* non-crystalline HfO2 with 6.7 surface OH groups per square nanometer, reaction Hf(NEtMe)4 → HfC12H32N4(H)* (in which the surface's O-H bond parts, with what it took from the surface in brackets; Hf(NEtMe)4 = tetrakis(ethylmethylamido)hafnium) at a full inhibitor layer of aniline (bound by aniline + OH* → C6H6N* + H2O; 4.2 per nm²), less one molecule per cell,, supercell area 1.19 nm², p_gas = 10 Pa: transition-state theory on rev-vdW-DF2//r2SCAN+rVV10 (remark: not checked against measurements; crowded by its periodic images; one patch of a glass that a learned potential made; the product can fall back, so it assumes a further step that takes 1 s; with estimated vibrations) log10 of the site-normalised net rate (s⁻¹) at 150 °C, parallel reactions not considered -8.3, log10 of the site-normalised net rate (s⁻¹) at 250 °C, parallel reactions not considered -10.3, log10 of the site-normalised net rate (s⁻¹) at 350 °C, parallel reactions not considered -11.6
* W(110) (clean surface), reaction [C2H6N]* + AlMe3 → Me* + [C2H6N]AlMe2 (AlMe3 = trimethylaluminium) at a full inhibitor layer of bis(dimethylamino)dimethylsilane (bound by SiMe2(NMe2)2 → SiC4H12N* + C2H6N*; 1.3 per nm²), supercell area 1.48 nm², p_gas = 10 Pa: transition-state theory on rev-vdW-DF2//r2SCAN+rVV10 (remark: not checked against measurements; from a constrained structure, not a true saddle; the top may be a constrained point on the way into the layer; with estimated vibrations) log10 of the site-normalised net rate (s⁻¹) at 150 °C, parallel reactions not considered -2.2, log10 of the site-normalised net rate (s⁻¹) at 250 °C, parallel reactions not considered -2.2, log10 of the site-normalised net rate (s⁻¹) at 350 °C, parallel reactions not considered -2.1
* Ru(0001), with a quarter layer of O in hcp hollows (2×2), reaction MoO2Cl2 → MoO2Cl* + Cl* at a full inhibitor layer of (dimethylamino)trimethylsilane (bound by SiMe3(NMe2) → SiC3H9* + C2H6N*; 1.1 per nm²), less one molecule per cell,, 1.76 nm² cell, gas at 10 Pa: transition-state theory on optB88-vdW//r2SCAN+rVV10 (remark: not checked against measurements; an upper limit; with estimated vibrations) log10 of the site-normalised net rate (s⁻¹) at 250 °C, parallel reactions not considered 4.2, log10 of the site-normalised net rate (s⁻¹) at 400 °C, parallel reactions not considered 4.2, log10 of the site-normalised net rate (s⁻¹) at 550 °C, parallel reactions not considered 3.7
* pristine TiN(100), reaction [C2HN3]H* + RuO4 → [C2HN3]ORuO2(OH)* at a full inhibitor layer of 1,2,4-triazole (bound by triazole → C2H2N3* + ½ H2; 5.6 per nm²), supercell area 1.78 nm², p_gas = 10 Pa: transition-state theory on rev-vdW-DF2//r2SCAN+rVV10 (remark: not checked against measurements; with estimated vibrations) log10 of the site-normalised net rate (s⁻¹) at 250 °C, parallel reactions not considered -12.0, log10 of the site-normalised net rate (s⁻¹) at 350 °C, parallel reactions not considered -10.2